Computed values

Calculations on an O atom (bonded to 1 In, 1 Ga and 2 Zn at 1.89 to 2.42 Å) in reduced-density amorphous InGaZnO4 (ρ = 5.53 g cm⁻³) (defect-free, quenched sample 1) with r²SCAN with semicore states (remark: such values missed their lab check; a learned potential made the glass) yield a quadrupole coupling C_Q of ¹⁷O of -3.09 MHz.